Simulation summary

CaGe [Cmcm]
functional: r2SCAN
net magnetic moment: 0.00 μB per atom

N2WY [P-1]
functional: r2SCAN
net magnetic moment: 0.00 μB per atom

O7TaY3 [C222_1]
functional: r2SCAN+rVV10
net magnetic moment: 0.00 μB per atom

BaCaO6Zr2 [Imm2]
functional: r2SCAN
net magnetic moment: 0.00 μB per atom